First-principles data

| Compound | Symmetry | System | Theory | Mössbauer quadrupole splitting of gold [mm/s] | Vzz(Au) [×10²¹ V/m²] | Asymmetry parameter of the electric field gradient at Au |
|---|---|---|---|---|---|---|
| La3AuSn3 | C2/m, no. 12 | recoil-free γ-ray resonance absorption by gold-197 | r²SCAN | 1.06 | 10.0 | 0.08 |
| BaYAuTe2S | Cmcm, no. 63 | recoil-free γ-ray resonance absorption by gold-197 | r2SCAN+rVV10 | -0.26 | -2.25 | 0.75 |
| Na3Au(S2O3)2·2H2O | P21/c, no. 14 | recoil-free γ-ray resonance absorption by gold-197 | r²SCAN | -5.92 | -55.5 | 0.18 |
| PtAuZn2 | P4/mmm, no. 123 | recoil-free γ-ray resonance absorption by gold-197 | r²SCAN | 1.11 | 10.5 | 0.00 |